SrCu₂GeS₄ (P3₂21, #154), antimony at the germanium position (Sb_Ge) by r2SCAN with HSE06 band edges → number of unpaired electrons in the +1 charge state 0.00, number of unpaired electrons in the 0 charge state 1, number of unpaired electrons in the -1 charge state 0.00
dinickel orthosilicate olivine, (110) face, top layer a half-occupied layer of Ni, then 2 O, SiO, O, Ni, a half-occupied layer of Ni and Ni by r2SCAN+U → specific surface energy 1.65 J m⁻²
Sc₂Ni₃Pt₃ (Pmmm, #47), (112) face, top layer Sc₂Ni₃Pt₃, then Sc₂Ni₃Pt₃ by r2SCAN meta-GGA → magnetic moment within the atomic spheres of the uppermost Ni atoms 0.64 μ_B
alpha-trimagnesium dibismuthide (P-3m1, #164), zinc at the magnesium position (Zn_Mg), 2d (1/3, 2/3, z) with z = 0.37, growth limit where the defect's ΔHf is lowest by r2SCAN+rVV10 with HSE06 band edges → defect formation energy E^f for a mid-gap Fermi level 0.19 eV
LaBO3 (Pnma), (100) surface, ending in BO3 over 2 La, from the bulk band edges by HSE06 hybrid DFT → E_vac − E_VBM 7.04 eV
SrCuScS₃ (Cmcm, #63) by r2SCAN with HSE06 band edges → Fermi-level limit for hole doping measured upward from the top of the valence band -0.39 eV, n-type doping limit (E_CBM − EF) 0.42 eV
Pd2RhTe4 (C2/m), (20-1) surface, ending in Te over Pd by r2SCAN meta-GGA → specific surface energy 0.24 J m⁻²
Ca₃Al₂Si₃O₁₂ (Ia-3d, #230), boron at the silicon position (B_Si) by r2SCAN with HSE06 band edges (remark: further charges may be stable) → PL FWHM (300 K, electron capture, initial charge 0) 0.85 eV